DFT results

Task: estimate the r²SCAN + harmonic transition-state theory result for near-interface Si dangling bond (back bonds: 2 Si, 1 O) in SiO2 on Si(001) (1.2 Å into the Si from interface 1, total charge -1, reaction: Si-H → H in one of that atom's back bonds) (remark: one path at one site in one model; a carrier stays in the bands, so the reacting atoms have another charge; only H's modes are counted; no tunnelling; the same calculation in HSE06 missed its lab check).
Answer: kinetic isotope effect on the forward rate, hydrogen over deuterium (at 125 °C) 1.8 and kinetic isotope effect on the forward rate, hydrogen over deuterium (at 400 °C) 1.6

Q: What does r²SCAN + harmonic transition-state theory give for a Si dangling bond (backed by two Si and one O) near the interface of HfO2/SiO2 on Si(001) (0.5 Å into the Si from interface 4, the lower (001) face of Si against SiO2, total charge 0, reaction: Si• + H2O → Si-OH + H) (remark: one path at one site in one model; the released atom ends up bonded, not free; only H's modes are counted; no tunnelling; not checked against measurements)?
A: The kinetic isotope effect on the forward rate, hydrogen over deuterium (at 125 °C) is 6.9, the kinetic isotope effect on the forward rate, hydrogen over deuterium (at 400 °C) is 3.2, the kinetic isotope effect on the reverse rate, hydrogen over deuterium (at 125 °C) is 3.0 and the kinetic isotope effect on the reverse rate, hydrogen over deuterium (at 400 °C) is 2.0.